Calculated properties

NaGaI4 (space group I-4) was studied in MACE-MPA-0 (machine-learned potential), where its stiffness matrix element C44 equals 2.97 GPa, its Voigt-Reuss-Hill Poisson ratio ν_VRH equals 0.294, its polycrystalline longitudinal elastic wave velocity v_l equals 1.270 km s⁻¹, its S-wave velocity of the polycrystalline material equals 0.686 km s⁻¹ and its Θ_D (elastic) equals 61.84 K. triclinic W8NbMo (space group P-1) was studied in HSE06, where its density of states within about 0.4 eV of the Fermi energy equals 0.330 states/eV per atom and its maximum phonon frequency at Γ (simulation cell) equals 283.2 cm⁻¹. cubic MgZrIrNi (space group F-43m) was studied in PET-OMat-S (machine-learned potential), where its polycrystalline longitudinal elastic wave velocity v_l equals 4.606 km s⁻¹, its S-wave velocity of the polycrystalline material equals 2.058 km s⁻¹ and its Θ_D (elastic) equals 274.1 K. Within BEEF-vdW, triclinic RbMgAsBr5Cl (space group P1) is found to have a cell volume per atom of 35.5 Å3/atom.